Crystal, Symmetry, Functional, Remark, Energy relative to the composition-weighted average of Nb2GaC and Nb2GaB in their P63/mmc forms [meV atom⁻¹]
Nb12Ga6BC5, P-31m, optB88-vdW, doubtful: it includes the strain energy of another functional's geometry, -6.303